Task: estimate the ωB97M-V/SMD//B3LYP-D4 with no outer waters result for [Zn(OH)₄]²⁻ dissolved in water (tetrahedral, singlet).
Answer: min. Zn–O(hydroxo) Wiberg bond order (WBO) 0.18 and maximum Zn–OH Wiberg bond index 0.19